Formula; Symmetry; Method; Density of states within about 0.4 eV of the Fermi energy [states/eV per atom]
In3Al3N2As4; P3m1; DFT-PBEsol; 0.118